SnGa4Sb2Te (I-4) | TASK | theoretical offset of the lowest direct gap above the band gap from the TASK meta-GGA 0.00 eV
beryllium tin phosphide (BeSnP2) (I-42d) | TASK | theoretical offset of the lowest direct gap above the band gap from the TASK meta-GGA 0.21 eV
scandium tin telluride (Sc2SnTe4) (C2/m) | TASK | theoretical offset of the lowest direct gap above the band gap from the TASK meta-GGA 0.59 eV
SiSe2 (P42/nmc) | TASK | theoretical offset of the lowest direct gap above the band gap from the TASK meta-GGA 0.39 eV
ordered MgSnAs1.5P0.5 (C2) | TASK | theoretical offset of the lowest direct gap above the band gap from the TASK meta-GGA 0.00 eV
MgCu2SiS4 (I-42m) | TASK | theoretical offset of the lowest direct gap above the band gap from the TASK meta-GGA 0.00 eV
Na3InS3 (C2/c) | TASK | theoretical offset of the lowest direct gap above the band gap from the TASK meta-GGA 0.00 eV
AcAgSe2 (P21/c) | TASK | theoretical offset of the lowest direct gap above the band gap from the TASK meta-GGA 0.00 eV
CdI2-type GeS2 | TASK | theoretical offset of the lowest direct gap above the band gap from the TASK meta-GGA 0.56 eV
magnesium niobium oxide (Mg3Nb6O11) (P-3m1) | TASK | theoretical offset of the lowest direct gap above the band gap from the TASK meta-GGA 0.46 eV
potassium lithium indium arsenide (K2LiInAs2) (Cmce) | TASK | theoretical offset of the lowest direct gap above the band gap from the TASK meta-GGA 0.03 eV
barium tin bromide (Ba3SnBr2) (Immm) | TASK | theoretical offset of the lowest direct gap above the band gap from the TASK meta-GGA 0.20 eV
indium aluminum oxide (InAlO3) (P63/mmc) | TASK | theoretical offset of the lowest direct gap above the band gap from the TASK meta-GGA 0.29 eV
kesterite ZnAg2GeS4 | TASK | theoretical offset of the lowest direct gap above the band gap from the TASK meta-GGA 0.00 eV
ordered Mg0.8Zn0.2Se (Cmc21) | TASK | theoretical offset of the lowest direct gap above the band gap from the TASK meta-GGA 0.00 eV
wurtzite LaN (P63mc) | TASK | theoretical offset of the lowest direct gap above the band gap from the TASK meta-GGA 0.00 eV